- F interstitial in amorphous InGaZnO4 (cooling rate 270 K/ps), fluorine incorporated as fluoride, bridging two gallium atoms at 1.97 and 2.03 Å, defect charge -1: r2SCAN meta-GGA (remark: a learned potential made the glass) maximum harmonic wavenumber ν̃_max of the defect atoms, host held fixed 419 1/cm, net Bader charge of that fluorine atom -0.81 e
- one added water molecule (whole or as two hydroxyls) in amorphous In-Zn oxide (In:Zn = 1:1), charge 0, as two hydroxyls, with O bonded to Zn at 1.96 Å, In at 2.11 Å, and O bonded to In at 2.22 Å, In at 2.23 Å, In at 2.55 Å: r2SCAN meta-GGA (remark: a learned potential made the glass) maximum harmonic wavenumber ν̃_max of the defect atoms, host held fixed 3574 1/cm, mean QTAIM charge of those O atoms -1.27 e